Calculated properties

- GaGeTe₃ (R-3): r2SCAN+rVV10 atomic volume 29.6 Å³/atom
- K₃Be₄P₅O₁₈ (P-1): a learned potential, on a structure that the potential relaxed and DFT didn't MLIP-relaxed volume (no DFT relaxation) 14.01 Å³/atom, energy of formation ΔE_f from a machine-learned interatomic potential at the geometry optimized with that potential rather than DFT -2.745 eV/atom, ML-potential decomposition energy (negative if stable, structure relaxed by the potential and not by DFT) 50 meV/atom
- AgSc3S4 (Pm-3m): DFT-PBEsol heat of formation -1.59 eV/atom
- Al₃PS₃ (Pmm2): hybrid DFT (HSE06) calculated electronic band gap 2.58 eV